DFT-r2SCAN predicts that LaYGa2O6 in P-3m1 (remark: doubtful) has a hole effective mass m<sub>h</sub>* harmonically averaged over directions of 2.057 m0.
DFT-PBEsol gives Ag2GaAlO4 in C2/m (remark: doubtful: the gap is so narrow that the bands may be inverted) a hole effective mass m<sub>h</sub>* harmonically averaged over directions of 1.152 m0.
DFT (LDA) predicts that Zn2GeO3 in P3m1 has a hole effective mass m<sub>h</sub>* harmonically averaged over directions of 1.557 m0.
DFT-PBEsol predicts that Mg<sub>2</sub>Zn<sub>3</sub>O<sub>5</sub> in Imm2 (-2% uniaxial strain along [100]) has a hole effective mass m<sub>h</sub>* harmonically averaged over directions of 1.134 m0, an E(ε) − E(0) of 1.882 meV atom⁻¹ and a σ (uniaxial, tension positive) of -2.458 GPa.
GFN1-xTB (tight binding) gives beta-silicon nitride in P6<sub>3</sub>/m (+1% biaxial strain in the (0001) plane, other dimensions held) a hole effective mass m<sub>h</sub>* harmonically averaged over directions of 1.741 m0, an E(ε) − E(0) of 3.340 meV atom⁻¹ and a mean in-plane stress σ<sub>∥</sub> (positive = tensile) of 4.616 GPa.
LAK gives InAlO<sub>3</sub> in R3 (remark: doubtful) a hole effective mass m<sub>h</sub>* harmonically averaged over directions of 2.720 m0.
DFT-PBE gives Bi<sub>3</sub>V<sub>3</sub>N<sub>8</sub> in Pm (-1.2% uniaxial strain along [100]) a hole effective mass m<sub>h</sub>* harmonically averaged over directions of 0.769 m0, an E(ε) − E(0) of 0.475 meV atom⁻¹ and a σ (uniaxial, tension positive) of -0.557 GPa.
WC gives GeSnCl<sub>4</sub> in C2/m (remark: doubtful) a hole effective mass m<sub>h</sub>* harmonically averaged over directions of 1.534 m0.
SCAN predicts that LaHf2TaO8 in I-4 (on the lattice of LuHf2TaO8) has a hole effective mass m<sub>h</sub>* harmonically averaged over directions of 2.236 m0.
DFT-r2SCAN predicts that cubic perovskite CaHfO3 in Pm-3m (at 6 GPa) (remark: doubtful) has a hole effective mass m<sub>h</sub>* harmonically averaged over directions of 1.242 m0.
PBE+D3(BJ) predicts that sodium tetrahydroxyborate in P2<sub>1</sub>/c (at 2 GPa) (remark: doubtful) has a hole effective mass m<sub>h</sub>* harmonically averaged over directions of 7.090 m0.
DFT-PBE gives GaAl<sub>5</sub>P<sub>3</sub>As<sub>3</sub> in Cm a hole effective mass m<sub>h</sub>* harmonically averaged over directions of 0.261 m0.
DFT-PBE gives CsNaPb<sub>2</sub>F<sub>6</sub> in R3 a hole effective mass m<sub>h</sub>* harmonically averaged over directions of 0.840 m0, an arithmetic mean of the Voigt and Reuss shear moduli of 10.61 GPa, an E<sub>Hill</sub> of 28.66 GPa, an elastic tensor component C<sub>11</sub> of 47.12 GPa and an elastic tensor component C<sub>12</sub> of 29.09 GPa.
DFT-PBEsol gives MgZnSSe in P3m1 (-1.5% biaxial strain in the (0001) plane) a hole effective mass m<sub>h</sub>* harmonically averaged over directions of 0.499 m0.
SCAN gives SrPbZr<sub>2</sub>O<sub>6</sub> in P4/mmm (on the lattice of SrPbTi2O6) (remark: doubtful) a hole effective mass m<sub>h</sub>* harmonically averaged over directions of 0.660 m0.
SCAN gives B6O in R-3m (-1.5% uniaxial strain along [0001]) (remark: doubtful) a hole effective mass m<sub>h</sub>* harmonically averaged over directions of 0.500 m0.
GLLB-SC predicts that lithium orthotitanate in Cmcm (-1% uniaxial strain along [001]) (remark: doubtful) has a hole effective mass m<sub>h</sub>* harmonically averaged over directions of 3.168 m0.
DFT-PBE gives Li2AuCl3 in P-3m1 a hole effective mass m<sub>h</sub>* harmonically averaged over directions of 1.216 m0.
DFT-PBEsol predicts that BaSr2Cl6 in P-6 (-1.5% biaxial strain in the (0001) plane) (remark: doubtful) has a hole effective mass m<sub>h</sub>* harmonically averaged over directions of 1.210 m0.
PBE+D3(BJ) gives Al<sub>6</sub>P<sub>3</sub>As<sub>2</sub>Sb in C2 a hole effective mass m<sub>h</sub>* harmonically averaged over directions of 0.286 m0.
DFT-PBE predicts that PbGe<sub>3</sub>SSe<sub>3</sub> in R3m has a hole effective mass m<sub>h</sub>* harmonically averaged over directions of 0.253 m0.
DFT-PBE predicts that Ga3B2P5 in R3m has a hole effective mass m<sub>h</sub>* harmonically averaged over directions of 0.245 m0.
vdW-DF-C09 gives Cd2SSe in P3m1 a hole effective mass m<sub>h</sub>* harmonically averaged over directions of 0.302 m0.
DFT (LDA) predicts that K2CaC2O6 in R-3m (+3% biaxial strain in the (0001) plane, other dimensions held) has a hole effective mass m<sub>h</sub>* harmonically averaged over directions of 2.237 m0, an E(ε) − E(0) of 11.37 meV atom⁻¹ and a mean in-plane stress σ<sub>∥</sub> (positive = tensile) of 5.009 GPa.